We ran r2SCAN on La2TiRh3Ge4 (space group P-4m2) and found that its ε<sub>2</sub> at 0.5 eV excluding the intraband (Drude) term is 56, its ε<sub>2</sub> at 0.75 eV excluding the intraband (Drude) term is 36, its ε<sub>2</sub> at 1 eV excluding the intraband (Drude) term is 27, its ε<sub>2</sub> at 1.25 eV excluding the intraband (Drude) term is 28, its ε<sub>2</sub> at 1.5 eV excluding the intraband (Drude) term is 27 and its ε<sub>2</sub> at 2 eV excluding the intraband (Drude) term is 14.
We ran r2SCAN on WMnRuAl (space group F-43m) and found that its ε<sub>2</sub> at 3 eV excluding the intraband (Drude) term is 44 and its ε<sub>2</sub> at 5 eV excluding the intraband (Drude) term is 10.
When Y2CuZn3Ga4 (space group P-4m2) is calculated with r2SCAN, the ε<sub>2</sub> at 0.5 eV excluding the intraband (Drude) term is 49, the ε<sub>2</sub> at 0.75 eV excluding the intraband (Drude) term is 36, the ε<sub>2</sub> at 1 eV excluding the intraband (Drude) term is 28, the ε<sub>2</sub> at 1.25 eV excluding the intraband (Drude) term is 23, the ε<sub>2</sub> at 1.5 eV excluding the intraband (Drude) term is 24 and the ε<sub>2</sub> at 2 eV excluding the intraband (Drude) term is 22.
We ran r2SCAN on BaCuMgSe<sub>3</sub> (space group Cmcm) and found that its ε<sub>2</sub> at 0.5 eV excluding the intraband (Drude) term is 26, its ε<sub>2</sub> at 0.75 eV excluding the intraband (Drude) term is 8.0, its ε<sub>2</sub> at 1 eV excluding the intraband (Drude) term is 4.1, its ε<sub>2</sub> at 1.25 eV excluding the intraband (Drude) term is 2.6, its ε<sub>2</sub> at 1.5 eV excluding the intraband (Drude) term is 1.7 and its ε<sub>2</sub> at 2 eV excluding the intraband (Drude) term is 0.40.
When Pd<sub>3</sub>Ga<sub>2</sub>S<sub>2</sub> (space group R-3m) is calculated with r2SCAN, the ε<sub>2</sub> at 0.5 eV excluding the intraband (Drude) term is 96, the ε<sub>2</sub> at 0.75 eV excluding the intraband (Drude) term is 42, the ε<sub>2</sub> at 1 eV excluding the intraband (Drude) term is 22, the ε<sub>2</sub> at 1.25 eV excluding the intraband (Drude) term is 20, the ε<sub>2</sub> at 1.5 eV excluding the intraband (Drude) term is 15 and the ε<sub>2</sub> at 2 eV excluding the intraband (Drude) term is 9.6.
When La<sub>3</sub>Rh<sub>4</sub>In<sub>7</sub> (space group C2/m) is calculated with r2SCAN, the ε<sub>2</sub> at 0.5 eV excluding the intraband (Drude) term is 75, the ε<sub>2</sub> at 0.75 eV excluding the intraband (Drude) term is 52, the ε<sub>2</sub> at 1 eV excluding the intraband (Drude) term is 38, the ε<sub>2</sub> at 1.25 eV excluding the intraband (Drude) term is 33, the ε<sub>2</sub> at 1.5 eV excluding the intraband (Drude) term is 26 and the ε<sub>2</sub> at 2 eV excluding the intraband (Drude) term is 19.
We ran r2SCAN on BaCu<sub>4</sub>Si<sub>2</sub> (space group I4/mcm) and found that its ε<sub>2</sub> at 3 eV excluding the intraband (Drude) term is 17 and its ε<sub>2</sub> at 5 eV excluding the intraband (Drude) term is 6.4.
We ran r2SCAN on SrIrPdAl<sub>5</sub> (space group Imm2) and found that its ε<sub>2</sub> at 0.5 eV excluding the intraband (Drude) term is 63, its ε<sub>2</sub> at 0.75 eV excluding the intraband (Drude) term is 40, its ε<sub>2</sub> at 1 eV excluding the intraband (Drude) term is 37, its ε<sub>2</sub> at 1.25 eV excluding the intraband (Drude) term is 34, its ε<sub>2</sub> at 1.5 eV excluding the intraband (Drude) term is 23 and its ε<sub>2</sub> at 2 eV excluding the intraband (Drude) term is 11.